Relaxed structures from a DFT study of a Si vacancy near the interface of SiO2 on Si(111)

They can include metastable forms and reference structures, such as a clean host or a free molecule. Learned potentials proposed many of the starting structures, and made any amorphous part.

A periodic cell (H12O170Si363, charge -1, net moment 1 μB), relaxed in HSE06:
545
Lattice="11.5491 13.3358 0 -11.5491 13.3358 0 -0.2515 0.7446 30.4363" pbc="T T T"
Si -2.049 3.605 0.574
Si -2.019 16.933 0.587
Si -0.131 0.268 0.706
Si 0.006 6.893 0.737
Si 3.733 6.926 0.749
Si -1.988 10.245 0.684
Si -5.969 10.324 0.697
Si 5.578 10.33 0.71
Si -3.966 13.531 0.661
Si 7.574 13.532 0.68
Si -0.132 13.605 0.738
Si -1.986 23.584 0.693
Si 1.827 23.601 0.742
Si 1.928 3.447 0.754
Si 1.821 10.29 0.782
Si -7.794 13.72 0.8
Si 1.923 16.767 0.823
Si -5.9 16.929 0.837
Si 0.008 20.219 0.75
Si 3.732 20.248 0.751
Si -3.962 6.829 0.861
Si 3.743 13.717 0.868
Si -3.947 20.179 0.87
Si 5.584 16.881 0.956
Si -0.121 2.495 1.447
Si -3.987 9.148 1.355
Si 7.567 9.16 1.369
Si -3.927 15.79 1.406
Si 7.605 15.785 1.438
Si 1.874 5.715 1.495
Si -1.96 5.79 1.487
Si -7.818 9.138 1.527
Si -0.084 9.125 1.506
Si 3.728 9.149 1.54
Si -9.721 12.511 1.453
Si -5.9 12.513 1.514
Si -2.039 12.457 1.481
Si 1.815 12.526 1.531
Si 5.647 12.513 1.549
Si 9.516 12.464 1.487
Si -0.115 15.816 1.517
Si 1.876 19.042 1.518
Si -1.954 19.122 1.503
Si -0.079 22.459 1.506
Si -5.907 19.147 1.596
Si 5.631 19.129 1.61
Si -7.756 15.833 1.765
Si 3.724 15.785 1.926
Si -0.112 2.483 3.826
Si -1.99 5.782 3.841
Si -3.963 9.138 3.755
Si 7.597 9.149 3.77
Si -9.724 12.488 3.823
Si -2.029 12.462 3.828
Si 9.521 12.471 3.843
Si -3.931 15.79 3.792
Si 7.595 15.789 3.823
Si 1.852 5.773 3.858
Si -7.798 9.135 3.873
Si -0.106 9.129 3.852
Si 3.75 9.15 3.887
Si -5.883 12.485 3.863
Si 1.782 12.486 3.911
Si 5.656 12.483 3.899
Si -0.123 15.78 3.906
Si -5.879 19.149 3.926
Si -1.975 19.115 3.859
Si 1.847 19.088 3.881
Si 5.647 19.127 3.939
Si -0.092 22.463 3.855
Si -7.789 15.818 4.051
Si 3.648 15.741 4.237
Si -3.932 4.683 4.612
Si -0.078 4.687 4.649
Si -5.863 8.036 4.641
Si -2.04 8.019 4.587
Si 1.823 8.014 4.621
Si 5.692 8.052 4.643
Si -3.954 11.346 4.599
Si -7.809 11.37 4.635
Si 7.599 11.354 4.621
Si 9.523 14.694 4.627
Si -3.924 18.014 4.607
Si 1.832 21.335 4.626
Si -2.031 21.36 4.604
Si -0.093 24.699 4.615
Si 3.76 4.716 4.73
Si -0.13 11.342 4.663
Si 3.725 11.378 4.675
Si -9.752 14.691 4.663
Si -5.836 14.695 4.665
Si -2.051 14.67 4.653
Si 5.687 14.686 4.722
Si -0.077 18.001 4.684
Si 3.742 18.018 4.769
Si 1.652 14.6 4.978
Si -3.92 4.704 6.969
Si -0.069 4.706 6.995
Si -5.854 8.039 6.994
Si -2.015 8.045 6.951
Si 5.709 8.043 6.997
Si 1.827 8.077 6.971
Si -3.936 11.348 6.958
Si -7.793 11.371 6.993
Si 3.731 11.377 7.032
Si 7.613 11.356 6.981
Si -0.172 11.611 6.996
Si -1.856 14.52 6.988
Si -9.727 14.694 7.017
Si -5.821 14.694 7.001
Si 9.532 14.701 6.986
Si -3.882 17.997 6.963
Si -0.075 18.004 7.03
Si -2.012 21.364 6.975
Si 1.841 21.351 6.978
Si -0.089 24.702 6.972
Si 3.774 4.724 7.052
Si 5.682 14.689 7.058
Si 3.755 18.02 7.088
Si 1.567 14.546 7.477
Si -0.08 6.942 7.744
Si -1.973 10.278 7.704
Si 1.729 10.333 7.715
Si -3.882 13.579 7.717
Si -1.976 16.803 7.719
Si -5.823 16.928 7.749
Si -0.101 0.243 7.79
Si -1.999 3.595 7.755
Si 1.847 3.59 7.784
Si -3.924 6.929 7.763
Si 3.76 6.963 7.768
Si -5.857 10.264 7.762
Si 5.684 10.268 7.78
Si -7.77 13.599 7.772
Si 7.62 13.571 7.789
Si 5.721 16.928 7.779
Si -3.921 20.233 7.765
Si -0.08 20.248 7.764
Si 3.77 20.263 7.789
Si -2.005 23.589 7.768
Si 1.829 23.579 7.75
Si 3.729 13.592 7.856
Si 1.829 16.886 7.856
Si 0.216 13.76 9.71
Si -1.977 3.615 10.102
Si 1.869 3.602 10.128
Si 3.796 6.944 10.11
Si -3.895 6.965 10.125
Si -0.045 6.956 10.102
Si -5.819 10.292 10.115
Si -1.948 10.312 10.059
Si 1.846 10.278 10.064
Si 5.724 10.273 10.133
Si -11.614 13.588 10.145
Si -7.73 13.61 10.135
Si -3.85 13.593 10.056
Si 7.674 13.587 10.133
Si -5.792 16.934 10.09
Si -1.955 16.931 10.063
Si 5.76 16.953 10.119
Si -3.905 20.265 10.127
Si -0.045 20.283 10.12
Si 3.812 20.302 10.13
Si -1.979 23.607 10.132
Si 1.847 23.589 10.102
Si 3.867 13.602 10.198
Si 1.897 17.007 10.18
Si -1.813 12.592 10.688
Si 1.892 12.504 10.828
Si -0.02 15.838 10.831
Si -0.067 2.492 10.882
Si -1.961 5.847 10.876
Si 1.878 5.83 10.897
Si -7.752 9.188 10.874
Si -3.868 9.21 10.883
Si -0.064 9.173 10.912
Si 3.771 9.173 10.854
Si -9.67 12.47 10.876
Si -5.776 12.508 10.901
Si -3.862 15.806 10.852
Si 7.674 15.814 10.889
Si -7.723 15.859 10.874
Si 3.836 15.871 10.9
Si -5.84 19.146 10.893
Si -1.962 19.155 10.865
Si 1.9 19.214 10.937
Si 5.727 19.172 10.908
Si -3.896 22.496 10.91
Si -0.07 22.488 10.943
Si 5.777 12.481 10.958
Si 9.567 12.483 10.962
Si -1.943 12.543 13.146
Si -0.061 2.496 13.223
Si -1.945 5.849 13.222
Si -7.764 9.174 13.21
Si -3.877 9.193 13.238
Si 3.774 9.166 13.192
Si -9.689 12.454 13.22
Si 1.849 12.472 13.18
Si -3.858 15.806 13.198
Si -0.046 15.824 13.178
Si 7.686 15.811 13.234
Si -7.709 15.887 13.218
Si 3.851 15.898 13.239
Si -1.946 19.171 13.212
Si 1.893 5.828 13.257
Si -0.08 9.153 13.288
Si -5.807 12.506 13.262
Si 5.739 12.493 13.311
Si 9.528 12.495 13.333
Si -5.843 19.138 13.251
Si 1.901 19.181 13.285
Si 5.715 19.154 13.264
Si -3.891 22.507 13.269
Si -0.082 22.479 13.318
Si -9.638 14.718 13.827
Si 1.917 14.724 13.819
Si -3.861 4.712 13.926
Si -5.82 8.072 13.922
Si 5.708 8.053 13.922
Si -3.864 18.036 13.911
Si -0.034 4.715 14.012
Si 1.88 8.049 14.028
Si -7.742 11.378 14.01
Si -0.091 11.399 14.015
Si 3.782 11.374 13.991
Si -5.801 14.753 13.996
Si 5.745 14.75 14.025
Si -0.028 18.041 13.99
Si -2.013 8.035 14.11
Si -3.877 11.405 14.072
Si -1.936 14.732 14.056
Si 9.596 14.733 14.111
Si -2.017 21.352 14.121
Si 1.89 21.398 14.054
Si -0.092 24.719 14.061
Si 7.619 11.357 14.184
Si -7.762 18.074 14.164
Si 3.798 18.086 14.179
Si -9.602 14.692 16.109
Si 1.949 14.693 16.1
Si 5.703 8.049 16.237
Si -5.836 8.055 16.235
Si -3.841 18.004 16.225
Si 7.708 18.008 16.239
Si 3.747 11.354 16.34
Si -5.809 14.762 16.34
Si -0.001 18.051 16.34
Si -0.005 4.722 16.359
Si 1.891 8.048 16.381
Si -7.791 11.36 16.356
Si -0.164 11.382 16.379
Si 5.736 14.759 16.367
Si 1.896 21.394 16.402
Si -0.162 24.71 16.416
Si -2.059 7.966 16.509
Si -3.966 11.357 16.514
Si -1.919 14.753 16.454
Si 9.622 14.754 16.502
Si -2.058 21.292 16.519
Si 7.561 11.34 16.596
Si -7.763 18.081 16.608
Si 3.789 18.086 16.619
Si -11.46 13.634 17.049
Si -7.724 13.601 17.011
Si 0.089 13.636 17.031
Si 3.815 13.592 17.01
Si 1.832 3.461 17.138
Si -4.085 6.805 17.141
Si 1.774 10.288 17.062
Si -3.907 13.652 17.125
Si 1.835 16.796 17.134
Si -5.732 16.991 17.136
Si 5.817 16.993 17.149
Si -4.088 20.135 17.134
Si -0.02 20.266 17.147
Si 1.783 23.632 17.089
Si -1.917 3.691 17.227
Si -0.027 6.94 17.153
Si -5.959 10.173 17.23
Si 5.569 10.163 17.247
Si 7.63 13.649 17.168
Si -1.914 17.023 17.207
Si 3.866 7.064 17.283
Si -2.048 10.191 17.272
Si 3.874 20.407 17.284
Si -2.05 23.513 17.301
H -7.774 13.644 18.49
H 3.75 13.619 18.489
O -10.984 13.804 18.629
O 0.555 13.805 18.615
O 1.543 3.004 18.717
O -4.63 6.487 18.692
O 1.645 10.319 18.694
O 1.542 16.336 18.711
O -5.4 17.228 18.746
O -4.637 19.816 18.683
O 1.655 23.678 18.72
O -4.082 13.847 18.753
O 7.446 13.858 18.794
O 6.154 17.233 18.756
O -1.802 17.251 18.849
O -1.806 3.923 18.867
O 4.15 7.455 18.887
O -6.25 9.865 18.852
O 5.264 9.856 18.862
O -2.024 10.004 18.923
O 4.169 20.805 18.884
O -2.011 23.318 18.951
Si 0.191 6.835 19.482
Si -10.334 14.978 19.533
Si 1.208 14.974 19.524
Si 0.205 20.158 19.474
Si -4.975 18.524 19.629
Si 6.573 18.532 19.639
Si 4.557 8.738 19.828
Si -6.969 8.753 19.82
H 1.249 19.179 19.849
H 1.243 5.861 19.852
O -1.258 6.274 20.041
O -1.251 19.604 20.026
O 0.624 8.298 20.091
Si 1.631 9.579 20.119
O -3.584 11.693 20.131
O 7.978 11.694 20.14
Si -3.511 13.3 20.141
O 0.652 21.62 20.078
Si 1.646 22.91 20.131
Si -2.011 4.834 20.201
Si 8.037 13.301 20.171
Si -2.005 18.164 20.183
O -1.995 13.791 20.336
O -8.993 14.443 20.258
O 2.545 14.434 20.254
O -3.603 4.941 20.446
Si -2.642 10.404 20.36
O 9.553 13.8 20.35
O -3.597 18.269 20.428
Si -2.641 23.732 20.378
O 3.16 9.215 20.486
O 3.184 22.564 20.482
O 0.147 1.909 20.71
O 0.138 15.244 20.699
O -6.214 18.715 20.669
O 5.325 18.721 20.669
O -3.535 9.25 21.047
O -5.987 8.504 21.108
O 5.545 8.497 21.113
O -3.55 22.584 21.051
O 1.138 10.664 21.198
O 1.139 23.968 21.23
O -1.471 10.73 21.4
O -4.351 13.878 21.357
O 7.209 13.863 21.404
Si -0.895 14.233 21.421
Si 10.664 14.23 21.429
O -1.474 24.051 21.425
O -1.424 4.154 21.523
O 4.759 14.724 21.55
O -1.418 17.492 21.51
O -6.786 14.748 21.559
Si -8.382 14.811 21.698
Si 3.162 14.799 21.692
O -0.137 12.907 21.932
O -0.129 26.231 21.922
Si 6.723 9.148 22.042
Si -4.81 9.152 22.038
Si -0.098 11.296 21.999
Si -0.098 24.62 22.014
O -8.846 16.302 22.134
O 2.708 16.293 22.129
Si -6.343 18.836 22.278
Si 5.192 18.84 22.279
Si -5.509 14.229 22.381
Si 6.024 14.216 22.399
O 1.414 6.826 22.586
O -5.221 10.604 22.617
O 6.312 10.598 22.623
O -1.518 15.116 22.633
O 10.051 15.109 22.649
O 1.4 20.167 22.589
O -4.909 6.072 22.686
O -4.895 19.403 22.689
O 3.961 6.435 22.765
O -8.906 13.783 22.842
O 2.638 13.776 22.84
O 3.947 19.774 22.765
Si -1.119 3.345 22.87
Si -1.122 16.683 22.859
H 0.635 7.239 22.956
H 0.616 20.568 22.962
O -6.422 17.428 23.067
O 5.111 17.432 23.069
O 0.417 16.784 23.239
O 0.418 3.471 23.253
O -5.936 12.966 23.256
O 5.589 12.952 23.269
O -4.419 8.38 23.428
O -4.948 15.334 23.399
O 6.557 15.324 23.428
O -4.424 21.715 23.431
Si 1.982 3.398 23.523
O 0.029 10.828 23.526
Si 1.98 16.725 23.515
O 0.018 24.175 23.548
Si 2.569 6.343 23.614
Si 2.556 19.678 23.614
Si -5.497 11.562 23.88
Si 6.04 11.552 23.891
Si -4.516 6.877 24.012
Si -4.511 20.212 24.016
O -1.884 3.985 24.124
O 2.461 4.809 24.074
O -1.873 17.336 24.114
O 2.446 18.142 24.064
Si -5.56 16.605 24.154
Si 5.96 16.611 24.168
Si -9.287 14.044 24.402
Si 2.263 14.039 24.402
O -3.125 6.305 24.639
O 2.33 15.629 24.647
O -3.121 19.646 24.649
O -10.801 13.593 24.674
O 0.751 13.588 24.683
O -9.22 15.633 24.652
O -6.732 11.066 24.787
O 4.812 11.051 24.804
O -4.333 17.388 24.822
O 7.2 17.388 24.819
O -4.219 11.749 24.868
O 7.322 11.745 24.875
H -1.694 13.134 24.923
H 9.855 13.092 24.887
O 2.372 7.145 25.016
Si 0.716 10.574 24.952
O 2.294 10.879 24.962
O 2.361 20.476 25.019
Si 0.72 23.915 24.966
O 2.299 24.212 24.954
Si -2.92 4.738 25.074
Si -2.906 18.078 25.078
O -5.741 19.966 25.062
O 5.806 19.959 25.06
O 0.58 9.012 25.286
O 3.307 13.248 25.345
O -8.245 13.25 25.345
O 0.58 22.355 25.303
O -6.54 16.192 25.368
O 4.98 16.227 25.391
Si -8.003 11.667 25.578
Si 3.542 11.665 25.588
Si -0.441 26.395 25.636
Si -0.432 13.06 25.654
O -0.012 11.53 26.027
O 0.006 24.881 26.045
Si 1.46 7.929 26.096
Si 1.459 21.265 26.104
Si -4.022 11.967 26.464
Si 7.523 11.961 26.471
O -2.47 4.622 26.622
O -2.448 17.954 26.624
Si -5.824 19.61 26.645
Si 5.729 19.612 26.646
O -2.625 11.287 26.916
O 8.926 11.287 26.919
O -4.047 13.531 26.854
O 7.491 13.523 26.869
Si -6.474 16.59 26.933
O 0.328 7.127 26.957
O -0.535 13.934 26.994
O 10.961 13.965 26.952
Si 5.072 16.605 26.961
O -5.777 18.048 27.034
O 0.33 20.464 26.969
O 5.789 18.055 27.058
O -4.516 7.037 27.17
O 2.45 8.579 27.2
O -7.789 11.45 27.168
O 3.758 11.458 27.18
O -4.517 20.352 27.185
O 2.454 21.913 27.204
O 4.356 6.813 27.273
O -5.198 11.239 27.266
O 6.351 11.231 27.274
O 4.356 20.145 27.269
O -7.925 16.645 27.61
O -5.631 15.471 27.719
O 5.908 15.465 27.723
O 3.637 16.668 27.673
O -0.633 3.14 27.829
O -0.933 9.36 27.798
O -3.062 15.727 27.824
O 8.476 15.72 27.816
O -0.608 16.46 27.808
O -0.929 22.699 27.813
Si -2.149 3.688 27.909
O -9.994 15.11 27.937
Si -2.119 17.019 27.91
Si 3.741 8.08 28.039
O -6.686 9.229 28.045
Si -6.547 10.832 28.01
Si 5 10.837 28.021
Si -4.257 14.68 27.97
Si 7.282 14.676 27.98
O 1.589 15.113 27.988
Si 3.745 21.411 28.04
Si -0.041 1.65 28.059
O -2.091 7.039 28.103
Si -0.653 7.776 28.081
O 4.858 9.235 28.051
Si -2.249 10.261 28.106
Si -0.008 14.981 28.086
O -2.086 20.375 28.104
Si -0.65 21.113 28.093
Si -2.249 23.597 28.11
Si -3.585 7.617 28.316
O -3.486 9.226 28.278
Si -3.581 20.951 28.317
O -3.486 22.56 28.266
Si -8.873 15.968 28.716
Si 2.697 15.977 28.78
O -2.367 4.404 29.348
O -2.303 17.732 29.357
O -0.467 1.059 29.498
O -0.003 7.601 29.539
O 3.366 7.673 29.541
O -2.084 11.087 29.475
O -6.496 11.351 29.526
O 5.059 11.357 29.537
O -4.265 14.066 29.457
O 7.277 14.078 29.475
O -0.449 14.419 29.53
O 3.374 20.998 29.542
O -2.092 24.422 29.483
O 1.972 3.81 29.597
O -8.056 14.907 29.637
O -0.002 20.936 29.553
O -4.283 7.201 29.692
H 1.593 11.044 29.726
O 3.512 14.926 29.712
O 1.987 17.143 29.668
O -4.265 20.548 29.703
H 1.587 24.307 29.687
H -6.319 17.698 29.794
H 5.088 17.587 29.923
